PBEsol ΔSCF on r2SCAN+rVV10 geometries run on SiO2(101) (α-cristobalite, single SiOH: 4.9 nm⁻²), C atom (in C16H41HfN4; bonded to 3 H and C; 3.0 Å above the adsorbate-free surface's top heavy atom; one of 7 alike) of reacted Hf(NEt2)4 (turned into C16H41HfN4 (with H from the slab, on O)), at a coverage of 0.61/nm² (remark: its lab check passed, but had no case like this; other products may be lower) finished: BE(C 1s) relative to E_vac of the surface prior to adsorption (single-line experimental calibration) = 289.76 eV
transition-state theory on rev-vdW-DF2//r2SCAN+rVV10 run on 2×1-reconstructed Ge(100) with both atoms of each dimer terminated by one H apiece, reaction BuSH → SBu* + H* (by S-H scission; BuSH = butanethiol), cell footprint 1.28 nm², gas pressure set to 10 Pa (remark: this method missed its lab check on sticking probabilities) finished: Arrhenius activation energy of the surface reaction starting from the adsorbed state at 250 °C = 1.14 eV, log10 k_fwd (k_fwd in s⁻¹, adsorbed reactant) at 250 °C = 1.3, log10 of the reverse rate constant in s⁻¹ at 250 °C = 1.9, log₁₀ of the forward reaction rate per surface site (s⁻¹) at 250 °C, back reaction ignored = -8.5